First-principles data

1. Ti₆InBi (#200): r²SCAN bulk modulus B 108 GPa
2. FeRh₅Ir₆ (#71): r²SCAN number of 3d electrons per iron atom in filled states 6.5, iron 3d band centre (filled states only, Fermi level at zero) -3.60 eV, number of 4d electrons per rhodium atom in filled states 8.1, rhodium 4d band centre (filled states only, Fermi level at zero) -3.37 eV, number of 5d electrons per iridium atom in filled states 7.9, iridium 5d band centre (filled states only, Fermi level at zero) -3.61 eV
3. C₁₄H₈S₄ (DB-TTF) (#2): r2SCAN+rVV10 me* 4.50 m_e
4. C₂H₆FeO₆ (#14): r2SCAN+U+rVV10 elastic stiffness constant C11 53.0 GPa, elastic stiffness constant C12 21.4 GPa, elastic stiffness constant C13 25.4 GPa, elastic stiffness constant C22 32.3 GPa, elastic stiffness constant C23 21.2 GPa, elastic stiffness constant C33 40.6 GPa
5. Zr₂VN₂ (#12): r²SCAN colour parameter L* 76, CIELAB a* 0.00, colour coordinate b* 0.00, chroma C* 0.00
6. Rb₂Tl₃I₅ (#12): r2SCAN+rVV10 mean atoms-in-molecules (AIM) basin volume for Rb 30.6 Å^3, mean atoms-in-molecules (AIM) basin volume for Tl 35.3 Å^3, mean atoms-in-molecules (AIM) basin volume for I 54.7 Å^3
7. TaFeCo (#74): r²SCAN unscreened intraband plasma energy 3.67 eV, lowest bare plasma energy over all polarisations 3.52 eV, energy of the lowest plasmon mode 20.45 eV, localized surface plasmon resonance quality factor −ε1/ε2 at 633 nm 0.08, fraction of incident sunlight absorbed by an opaque specimen 38 %, luminous transmittance of a 10 nm thick film 17 %
8. Y₂MnIr₄Si₃ (#115): r²SCAN mean atoms-in-molecules (AIM) basin volume for Y 14.4 Å^3, mean atoms-in-molecules (AIM) basin volume for Mn 11.3 Å^3, mean atoms-in-molecules (AIM) basin volume for Ir 23.7 Å^3, mean atoms-in-molecules (AIM) basin volume for Si 11.0 Å^3
9. Rh₄ZnGa₃ (#166): r²SCAN mean atoms-in-molecules (AIM) basin volume for Rh 16.2 Å^3, mean atoms-in-molecules (AIM) basin volume for Zn 10.3 Å^3, mean atoms-in-molecules (AIM) basin volume for Ga 10.7 Å^3
10. Y6NiI10 (P-1): HSE06 calculated minimum vertical gap between the valence and conduction bands 0.98 eV, calculated Eg (with SOC) 0.87 eV, calculated min. direct gap (incl. SOC) 0.97 eV
11. SO₃ (sulfur(VI) oxide) (#40): r2SCAN+rVV10 effective hole mass parallel to a 4.0 m_e, effective hole mass along the crystallographic c axis 33 m_e, hole effective mass along the b axis 42 m_e
12. La4Cu3MoO12 (P21/m): r2SCAN+U energy above the convex hull 16 meV atom⁻¹, crystal density 5.75 g cm⁻³
13. PuTiO3Cl (C2/m): r2SCAN+U mean atoms-in-molecules (AIM) basin volume for Pu 18.9 Å^3, mean atoms-in-molecules (AIM) basin volume for Ti 7.0 Å^3, mean atoms-in-molecules (AIM) basin volume for O 13.9 Å^3, mean atoms-in-molecules (AIM) basin volume for Cl 27.9 Å^3
14. Tl₃ZnBr₅ (#140): r2SCAN+rVV10 shifted to the HSE06 gap refractive index extrapolated to infinite wavelength 2.18, ε_inf 4.77, index of refraction n for 589 nm light 2.28, zero-frequency electronic birefringence Δn(0) 0.039, optical birefringence at 589 nm 0.050, reciprocal dispersive power 16
15. Li₈NpO₆ (#148): r²SCAN Np magnetic moment 2.60 μ_B
16. WRu₃ (#139): r²SCAN Fermi-level DOS including spin-orbit effects 0.81 per eV per atom, cohesive energy including spin-orbit coupling 6.44 eV/atom
17. Hf₃NiRu₂GaAl₂ (#38): r²SCAN position of the reflectivity dip 530 nm, reflectance at the dip 49 %
18. Fe₂Ga₉ (#14): r²SCAN bulk modulus B 79 GPa
19. Ni₂Ga (#164): r²SCAN number of 3d electrons per nickel atom in filled states 8.9, nickel 3d band centre (filled states only, Fermi level at zero) -1.88 eV, number of 4s electrons per gallium atom in filled states 1.2, gallium 4s band centre (filled states only, Fermi level at zero) -7.57 eV, number of 4p electrons per gallium atom in filled states 2.5, gallium 4p band centre (filled states only, Fermi level at zero) -4.25 eV
20. C15 YIr2 (Fd-3m): r²SCAN position of the reflectivity dip 740 nm, reflectance at the dip 62 %
21. C₁₄H₂₁NO₃Si (#2): r2SCAN+rVV10 energy separation ΔE to the next valence band 0.03 eV
22. K₂BeSnF₆ (#1): r2SCAN shifted to the HSE06 gap direct absorption onset at α = 1 μm⁻¹ 5.95 eV, calculated absorption threshold measured from the band-gap energy 0.04 eV, direct absorption onset at α = 10 μm⁻¹ 6.00 eV, α_dir(589 nm) 0.00 per μm, ideal solar cell efficiency for a 0.5 μm thick absorber with direct absorption only 0.0 %
23. ZnFeGe₂O₆ (#14): r2SCAN+U energy above the convex hull 29 meV atom⁻¹, crystal density 5.11 g cm⁻³
24. YSbTe (Pnma): r2SCAN+rVV10 shifted to the HSE06 gap calculated absorption threshold measured from the band-gap energy 0.55 eV, direct absorption onset at α = 10 μm⁻¹ 1.22 eV, α_dir(589 nm) 33 per μm, ideal solar cell efficiency for a 0.5 μm thick absorber with direct absorption only 8.9 %